Within rev-vdW-DF2, the reaction HI* → H* + I* on Ru(0001) precovered with 1.9 (MeCp) per nm² (1.59 nm² cell) (remark: this method missed its lab check on clean surfaces' barriers; the clean surface's value is doubtful; the clean surface's cell may differ in width) is found to have an energy of the transition state less that on the clean surface, both relative to the gas of 0.19 eV.
Within optB88-vdW//rev-vdW-DF2, SiH₃SiHSiH₃ on Ni-terminated δ-Ni₂Si(100) (b < a < c setting) with 2.9 CH₂CHCH₂ nm⁻² preadsorbed (1.05 nm² cell) (remark: the same calculation in rev-vdW-DF2 missed its lab check on clean surfaces; the layer rearranges into a higher form than its reference, and a lower one may exist; an adsorbate has partly split; an adsorbed state may be short-lived; a bond is so stretched that an adsorbate may be little more than its pieces) is found to have a change in adsorption energy from the clean surface (positive if weaker) of 1.73 eV.
Substitutional C next to substitutional N in alpha-germanium (net spin 1 μB at charge -2 and 0 μB at charge -3) was studied in HISS + one-dimensional multiphonon theory with HSE06 coupling (remark: it has rearranged away from the named sites; one charge is never the lowest (negative U); such values missed their lab check badly, and real capture can be far faster), where its direct multiphonon capture cross-section at 300 K (electron capture at charge -2) equals 1.3e-16 cm².
Within GGA-PBEsol, Be-substituted rocksalt CaO (2 Be_Ca per 16-f.u. cell) (one quasi-random cell, stress-free, space group P-1) (remark: not checked against measurements) is found to have a calculated band gap of 3.9 eV.
Within binary-encounter-Bethe (BEB) theory on Hartree-Fock orbitals with an ωB97M-V threshold, gaseous Pt(MeCp)HMe2 (name: hydridodimethyl(methylcyclopentadienyl)platinum) (remark: not checked against measurements) is found to have a peak total electron-impact ionization cross section of 25.5 Å² and an electron energy at the peak of the ionization cross section of 74 eV.
the cleavage of the Ge–Ge bond in the Ge cluster model GeH₂(GeH₃)-GeH₃ by aqueous OH⁻ (2 further explicit waters, etchant at 1 mol/L, direct path with no adduct) was studied in ωB97M-V/SMD//B3LYP-D4 (remark: this method missed its lab check; ωB97M-V's barriers for Ge and SiGe are far above those from measured etch rates), where its Gibbs energy barrier at 25 °C (largest rise from the reactants or any minimum reached first) equals 96.9 kJ/mol, its log10 of the Eyring rate per bond in s⁻¹ (25 °C, 1 mol/L of etchant) equals -4.2 and its log10 of the second-order Eyring rate constant per bond in L mol⁻¹ s⁻¹ (25 °C, dilute limit) equals -4.2.
Within r2SCAN+rVV10, a zero-bias MIM junction of FE Hf₀.₅Zr₀.₅O₂(001) (Pca2_1) with Hf(0001) on both sides (8 cation planes thick, ordered alloy, hcp Hf strained to fit the film, abrupt single-domain model, polarization counted from cubic fluorite, polarized from bottom to top, with one O moved from the film's outermost layer into the electrode at the bottom interface, one per 79 Å², neutral cell, planes counted from the interface that the polarization points away from) (remark: not checked against measurements; the electrode is strained by up to 5.1%) is found to have a defect-induced band shift relative to the Fermi level in cation plane 7 of 0.00 eV and a defect-induced band shift relative to the Fermi level in cation plane 8 of 0.00 eV.
An O atom (bonded to 3 Ga; 2.43 Å from the defect) at interstitial H (charge +1; as a hydroxyl; nearest metals Ga at 2.5 Å, In at 2.7 Å, In at 3.0 Å, Zn at 3.0 Å and Ga at 3.1 Å) in amorphous oxide with a metal composition of In:Ga:Zn = 1:2:1 was studied in LAK on r2SCAN geometries (remark: such values missed their lab check; a learned potential made the glass), where its quadrupole coupling C_Q of ¹⁷O equals 3.70 MHz.
An H atom (neighbours Ga at 1.57 Å (which has 3 O), In at 2.18 Å (3 O); nearest O at 2.73 and 2.74 Å) at an O vacancy holding one H (charge -1; as H on metal; the missing O was bonded to 1 In and 2 Ga; nearest metals Ga at 1.8 Å, In at 2.1 Å, Ga at 2.4 Å, In at 3.0 Å and Ga at 3.6 Å) in amorphous In-Ga oxide (In:Ga = 1:2) was studied in LAK on r2SCAN geometries (remark: such values missed their lab check, which had only other elements; a learned potential made the glass; it may ionize in a larger cell; metals trap two of the electrons, and in HSE06 such forms are almost never as stable as charge +1), where its quadrupole coupling C_Q of ²H equals 0.078 MHz and its field-gradient asymmetry η equals 0.17.
Within r2SCAN+rVV10//rev-vdW-DF2, HCOOH(ads) → CHOH(ads) + O(ads) on Mo(321) at an I precoverage of 5.4 nm⁻² (1.11 nm² cell) (remark: the same calculation in rev-vdW-DF2 missed its lab check on clean surfaces' barriers; the layer rearranges into a higher form than its reference, and a lower one may exist) is found to have an activation barrier from the adsorbed reactant of 0.28 eV, a reverse activation barrier from the separately adsorbed products of 1.29 eV and an energy of the transition state less that on the clean surface, both relative to the gas of 1.08 eV.
a Pca2_1 Hf₀.₅Zr₀.₅O₂ (111) slab in vacuum (6 cation layers) (polar axis c, Hf and Zr in alternate planes, with 1 × (OH⁻ added on the positive face and H⁺ added on the negative face), doped with 2 N for O and 1 O vacancy per 45 Å² cell, dopants in the middle layers) was studied in PBEsol on r2SCAN+rVV10 geometries (remark: not checked against measurements), where its solution energy (taking up NH3 and giving off H2O) equals 2.817 eV per N.
N incorporated on the O sublattice in polar orthorhombic hafnia (Pca2₁, #29) (on the O site with 4 Hf neighbours at a mean 2.18 Å, net spin 0 μB at charge +7 and 1 μB at charge +6) was studied in HSE (remark: it has rearranged away from the named sites; one charge is never the lowest (negative U); an unsure charge correction; a lower structure may be missing), where its mass-weighted displacement ΔQ between the charge states (+7/+6) equals 7.58 amu^½ Å and its largest displacement of an atom between the charge states (+7/+6) equals 0.82 Å.
Within DD-PBE0 on r2SCAN+rVV10 geometries, rutile-type TiO₂ with 2 In and 1 Mo substituted on the Ti sublattice per 16-formula-unit cell (lowest arrangement found, stress-free, space group P1) (remark: not checked against measurements; the rutile cell can't hold a distortion that may lower it) is found to have a calculated band gap of 3.0 eV.
polar o-Hf₀.₇₅Zr₀.₂₅O₂ with 6.25% of the cations replaced by Ca and 3.12% of the O sites left vacant as compensation (stress-free, one quasi-random Hf23Zr7Ca2O62 cell) was studied in LDA (remark: not checked against measurements), where its lattice constant a equals 5.196 Å, its lattice constant b equals 4.990 Å and its lattice constant c equals 5.045 Å.
Within r2SCAN+rVV10, the reaction O-SiMe2Cl* + H2O → O-SiMe2(OH)* + HCl (co-reactant's ligand exchange; following O-H* + SiMe2Cl2 → O-SiMe2Cl* + HCl; the grafted Si is bonded to one O of the surface) on OH-functionalized amorphous SiO₂ (4.1 groups/nm²) (1.45 nm² cell) (remark: not checked against measurements; one patch of a glass that a learned potential made) is found to have an adsorption energy before reaction (negative if bound) of -0.52 eV, a reaction energy (from the separated reactants to the separated products) of -0.13 eV, a reaction energy (from the separated reactants to the separated products, at the best site found) of -0.19 eV, a reaction energy (from the separated reactants to the adsorbed products, before desorption) of -0.48 eV and a desorption energy of the gaseous product of 0.35 eV.
Rh on Mg's site in MgAl2O4 spinel (Fd-3m) was studied in DD-RSH-CAM, where its emission width at 300 K (electron capture at charge +1) equals 0.78 eV.
inward O transport at the tetragonal MoSi₂(110) surface terminated by both Mo and Si (the most weakly bound atom of an adsorbed layer of 5.6 O atoms/nm² (3 per cell), with the others left on the surface, from its most stable site on the surface to that up to 2.15 Å deep) was studied in rev-vdW-DF2 (remark: not checked against measurements; the saddle leads to a state with another adatom moved), where its overall barrier (without zero-point energy) equals 1.95 eV, its zero-point correction to the barrier equals -0.03 eV and its rate prefactor (300 °C) equals 8.5e+12 s⁻¹.
Within HSE06-D3(BJ)//r2SCAN+rVV10, the ligand transfer F* + BCl3 → Cl* + BFCl2, which hands Cl to a top Mg atom (originally bonded to 5 F; already with 1 Cl in place of as many F) on (110) MgF₂ surface (1.58 nm² cell) (remark: not checked against measurements; the product has a lower form) is found to have a reaction energy (from the separated reactants to the separated products) of 0.37 eV and a desorption energy of the gaseous product of 0.74 eV.
Within HSE06 on r2SCAN geometries, an added Zn atom in a-Zr₂Al₂O₇ (Fermi level at mid-gap) (remark: not checked against measurements; a learned potential made the glass) is found to have a most stable charge state of 2 e.
Within TASK, near-interface V_O, SiO₂ on Si-strained Si₀.₇₅Ge₀.₂₅(110) (3.4 Å into the amorphous SiO2 from interface 2, at a site bonded to 2 Si) (remark: one site in one model; one charge is only metastable; its rebonding leaves an atom further out short of a bond; the same calculation in HSE06 missed its lab check) is found to have a transition level above valence band of Si0.75Ge0.25 (+2/0) of -0.89 eV.
Within r2SCAN molecular dynamics, the recoil ejection of WF from the surface of initially bare W(110), then modified (added F: 4.7 per nm²) (kick along the outward normal to the group WF as a whole with ligands that it shared with its neighbours, which has 10 W-W, 1 W-F and 1 F-W bonds to the surface and whose W lies 1.52 Å below the highest atom, 0.85 nm² cell at 0 K) (remark: this method missed its lab check on differences between elements' cohesive energies; it passes close to another atom; the threshold for a recoil of one of its atoms alone could be quite different) is found to have a threshold recoil energy of 11.4 eV and a ratio of the threshold recoil energy to the frozen-atom removal energy of 1.16.
(Sr, Ge)-codoped w-AlN with Sr on 12.5% and Ge on 12.5% of cation sites (stress-free, one quasi-random Al36Sr6Ge6N48 cell, uniform polarization reversal through the layered hexagonal structure) was studied in r2SCAN+rVV10 (remark: not checked against measurements), where its switching barrier equals 341.6 meV per formula unit, its energy of the reversed state relative to the start, with the dopants left in place equals -12.4 meV per formula unit and its spontaneous polarization (half the charge switched along c) equals 127.1 μC/cm².
Ir(acac)3* ⟶ Ir(CH₃C(O)CC(CH₃)O)(acac)2* + H* over Ir(111) at a precoverage of 3.7 CO nm⁻² (1.61 nm² cell, acac: acetylacetonate) was studied in rev-vdW-DF2 (remark: this method missed its lab check on clean surfaces' barriers), where its activation barrier from the adsorbed reactant equals 0.50 eV and its energy of the transition state less that on the clean surface, both relative to the gas equals 0.62 eV.
the elementary step CH₃CH(CH₃)OH* → CH₃CH(CH₃)O* + H* on Rh(111) precovered with 1.9 cyclopentadienyl groups per nm² (1.57 nm² cell) was studied in harmonic transition-state theory on r2SCAN+rVV10//rev-vdW-DF2 (remark: the same calculation in rev-vdW-DF2 missed its lab check on clean surfaces' barriers; any barrier to entering the layer is left out; the slab's lower magnetic state isn't used; may be too fast, as any rise to the separated fragments isn't counted), where its log10 of the reaction probability per collision from the gas (300 °C, if the layer doesn't block it) equals -0.4.